Calculated properties

compound & space group & case & method & remark & result & measured \\
\hline
C11b FeAl2 & - & - & PBEsol+DMFT & - & largest screened d-shell local moment in the paramagnetic phase 0.070 μB; largest instantaneous d-electron local moment 1.588 μB; mass enhancement factor 1.309 & - \\
WNi3 & No. 166 & - & DFT (r2SCAN) & - & cell volume per atom 11.8 A^3/atom & - \\
RuZn2 & No. 123 & - & hybrid DFT (HSE06) & - & computed E_gap 0.00 eV & - \\
YPd2Ga & Fm-3m & - & DFT-PBEsol & without LO-TO splitting & highest phonon wavenumber at q = 0 (without LO–TO splitting) 189 cm^-1 & - \\
HgSnSe & No. 156 & - & DFT (LDA) & - & cell volume per atom 25.1 A^3/atom & - \\
TiAg2Ga & P63/mmc & - & DFT-PBEsol & - & cell volume per atom 16.9 A^3/atom & - \\
RhSn2 & No. 140 & +2% equibiaxial strain in (001) & HISS & - & computed E_gap 0.00 eV & unstrained RhSn2 (C16, I4/mcm): band gap = 0 eV (a metal, no gap) \\
Li4HfS4 & No. 121 & - & HSE12s & - & computed E_gap 4.18 eV & - \\
LaCuSnS3 & No. 11 & - & DFT (r2SCAN) & doubtful: it relaxed to a cell whose proportions differ from the given one's by over 8% & ΔEf -1.25 eV atom⁻¹ & - \\
YAlO3 & P3m1 & - & DFT (r2SCAN) & - & ΔEf -3.32 eV atom⁻¹ & YAlO3 (perovskite, Pnma): formation enthalpy = -1813.4 kJ/mol (298 K) \\
Cu2SnS3 & Cc & +1% uniaxial strain along [001] & DFT-PBEsol & without LO-TO splitting & highest phonon wavenumber at q = 0 (without LO–TO splitting) 345 cm^-1 & - \\
SrScIn & P4/nmm & - & DFT-PBEsol & - & cell volume per atom 31.1 A^3/atom & - \\
Sr3STe2 & No. 139 & - & rev-vdW-DF2 & - & computed minimum direct energy gap 1.804 eV & - \\
Cd2BeSeTe2 & Imm2 & - & DFT (r2SCAN) & - & ΔEf -0.54 eV atom⁻¹ & - \\
CuSiP2 & No. 115 & - & DFT (LDA) & - & bulk modulus B0 110 GPa & - \\
GeTiO4 & No. 9 & -2% equibiaxial strain in (100) & SevenNet-0 (machine-learned potential) & without LO-TO splitting & highest phonon wavenumber at q = 0 (without LO–TO splitting) 980 cm^-1 & - \\
ZrPtGe & No. 216 & - & hybrid DFT (HSE06) & - & bulk modulus B0 164 GPa & - \\
Ta2Ru3C2N3 & No. 156 & - & DFT-PBEsol & - & ΔEf 0.03 eV atom⁻¹ & - \\
Li3InAg2At6 & No. 157 & - & DFT-PBEsol & - & cell volume per atom 38.8 A^3/atom & - \\
SnGe3C2 & P3m1 & +0.8% biaxial strain in the (0001) plane & PET-OMAD-S (machine-learned potential) & - & lowest ω_opt(Γ) (< 0 if imaginary) 76.52 cm^-1 & - \\
ZrPtNi4 & No. 216 & - & EAM (force field) & without LO-TO splitting & highest phonon wavenumber at q = 0 (without LO–TO splitting) 415 cm^-1 & - \\
HgTl2PbCl4 & No. 12 & - & hybrid DFT (HSE06) & - & ΔEf -0.99 eV atom⁻¹ & - \\
tin sesquisulfide & No. 12 & - & r²SCAN+rVV10 & - & density of states within about 0.4 eV of the Fermi energy 0.311 states/eV per atom; highest phonon frequency at q = 0 for the cell used in the calculation 297.1 cm^-1 & - \\
SnPbSeTe & No. 25 & - & hybrid DFT (HSE06) & - & computed E_gap 0.64 eV & - \\
Cs3OI & No. 221 & - & DFT (r2SCAN) & - & ΔEf -1.44 eV atom⁻¹ & - \\
Sc5Nb2O12 & C2/m & -1% biaxial strain in the (100) plane & DFT-PBEsol & - & cell volume per atom 11.3 A^3/atom & - \\
PNbO4 & I41/a & - & DFT (r2SCAN) & - & ΔEf -2.16 eV atom⁻¹ & - \\
LuScZnIn & No. 139 & - & DFT-PBEsol & without LO-TO splitting & highest phonon wavenumber at q = 0 (without LO–TO splitting) 207 cm^-1 & - \\
TiGe & No. 187 & - & MS-B86bl & - & computed E_gap 0.00 eV & - \\
Y3Sc3CuSi2 & No. 189 & - & hybrid DFT (HSE06) & - & density of states within about 0.2 eV of the Fermi energy 1.083 states/eV per atom & - \\
PbGe5 & P3m1 & - & revTPSS & doubtful: it includes the strain energy of another functional's geometry & ΔEf 0.17 eV atom⁻¹ & - \\
SrInSnH & No. 156 & - & DFT (LDA) & - & cell volume per atom 22.8 A^3/atom & - \\